Calculated properties

Formula; Space group; Theory; Remark; Ti₂PS₂–Ti₂AsS₂ mixing energy (R3̄m endmembers as reference) [meV per atom]
Ti₄AsPS₄; P2/m; PET-OMAD-S (machine-learned potential); doubtful: it includes the strain energy of another functional's geometry; 1.797